First-principles data

Formula; Space group; System; Method; Remark; Result
Bi2TiInO6; Amm2; -; DFT-PBEsol; -; heat of formation -1.7 eV/atom
La4InSnSi4; P4/m; at 3 GPa; DFT-r2SCAN; -; electronic density of states near the Fermi level (within about 0.2 eV) 0.425 states/eV per atom
Al₂Sc₃N₅ (aluminum scandium nitride); Immm, #71; -; DFT-PBE; doubtful: it includes the strain energy of another functional's geometry; heat of formation -1.6 eV/atom
Sn₃PtSe₈ (tin platinum selenide); P3̄m1, #164; -; PBE+rVV10L; doubtful: it includes the strain energy of another functional's geometry; heat of formation -0.4 eV/atom
CuInSnO4; Pmc21; -; DFT-PBEsol; -; electronic density of states near the Fermi level (within about 0.4 eV) 0.198 states/eV per atom
CaMgCd₂Cl₈ (calcium magnesium cadmium chloride); P2/m, #10; -; HSE06@PBE; -; calculated energy band gap 5.1 eV
CoPtAl2; P4/mmm; +2% biaxial strain in the (001) plane; DFT-r2SCAN; -; "electronic density of states near the Fermi level (within about 0.2 eV) 0.283 states/eV per atom; Fermi-surface average of vF 8.059 10⁵ m/s; near-EF spin polarization 25.64 %; maximum site-projected spin moment 1.011 Bohr magnetons"
InGa3Al2As6; P3m1; +0.5% biaxial strain in the (11-20) plane; DFT-r2SCAN; -; cell volume per atom 24 A^3/atom